Crystal	System	Functional	Remark	Result
CH3CH2CH3_ads → CH3CH2CH2_ads + H_ads on silicon-terminated TiSi2(111) with the C54 structure	-	optB88-vdW//rev-vdW-DF2	not checked against measurements	reaction energy E_rxn, non-interacting separate adsorbates 0.20 eV
a-Si3N4 surface bearing 4.3 NH2 groups and 4.3 NH groups per nm²	reaction N-H* + MoO2Cl2 → N-MoO2Cl* + HCl at a full inhibitor layer of 1,2-ethanedithiol (bound by ethanedithiol + NH2* → C2H5S2* + NH3; 3.4 per nm²), less one molecule per cell,, A = 1.16 nm² per cell	ωB97M-V//r²SCAN+rVV10	not checked against measurements; its edge-sharing tetrahedra may be unusually reactive; one patch of a glass that a learned potential made; the reference layer relaxed to a lower form; the slab has a lower form	reaction energy before product desorption, relative to the separated reactants -0.48 eV; ΔE_rxn (separated reactants → separated products) -0.16 eV
dissociation of adsorbed NH into adsorbed H and N on Cu(111)	-	rev-vdW-DF2	not checked against measurements	reaction energy E_rxn, non-interacting separate adsorbates 1.24 eV
bare Ru(0001)	reaction MeSH → SMe* + H* (by S-H scission; MeSH = methanethiol), 1.01 nm² cell	optB88-vdW//r²SCAN+rVV10	not checked against measurements	reaction energy before product desorption, relative to the separated reactants -2.72 eV
the reaction ScCpCl* → Sc(Cp)* + Cl* on Al/Sc-terminated Al3Sc(111)	-	rev-vdW-DF2	this method puts whole depositions too far uphill	reaction energy E_rxn, non-interacting separate adsorbates 0.72 eV
the reaction CHOH* → CH* + OH* on Mo(110)	-	r²SCAN+rVV10//rev-vdW-DF2	not checked against measurements	reaction energy E_rxn, non-interacting separate adsorbates -2.42 eV
elementary step W(C2H4)Cl4* + * → WCl4* + C2H4* on W(110)	-	r²SCAN+rVV10//rev-vdW-DF2	this method puts whole depositions too far uphill	reaction energy E_rxn, non-interacting separate adsorbates -0.49 eV
dissociation of adsorbed SiHCl into SiH* and Cl* on Si-terminated TaSi2(10-12)	-	r²SCAN+rVV10//rev-vdW-DF2	not checked against measurements	reaction energy E_rxn, non-interacting separate adsorbates -0.47 eV
the reaction CH2C* → CH2* + C* on Si-terminated PtSi(011) (axes b < a < c)	-	RPBE//rev-vdW-DF2	not checked against measurements; the surface itself rearranges	reaction energy E_rxn, non-interacting separate adsorbates 1.49 eV
4H-SiC(0001) with each outermost Si atom capped by a single OH	reaction O-H* + MoOCl4 → O-MoCl4(OH)*, A = 0.98 nm² per cell	HSE06-D3(BJ)//r²SCAN+rVV10	not checked against measurements; on the hexagonally stacked one of this polytype's two terraces	reaction energy before product desorption, relative to the separated reactants 0.70 eV
surface reaction CH3CH(CH3)NC(CH3)(O)NCH(CH3)CH3_ads → CH3CH(CH3)NC(CH3)(O)NC(CH3)CH3_ads + H_ads on single-crystal Co(0001)	-	RPBE//rev-vdW-DF2	not checked against measurements	reaction energy E_rxn, non-interacting separate adsorbates -0.51 eV
methylated amorphous SiO2 (a model of SiOCH), with 2.8 Si-CH3 and 1.4 OH per nm²	reaction OctPO3H2 → C8H18O3P* + H* (by O-H scission, opening one of the surface's Si-O bonds; OctPO3H2 = octylphosphonic acid), 2.90 nm² cell	r²SCAN+rVV10	not checked against measurements; one patch of a glass that a learned potential made; the slab may have a lower form	ΔE_rxn (separated reactants → adsorbed products, surface annealed) -0.29 eV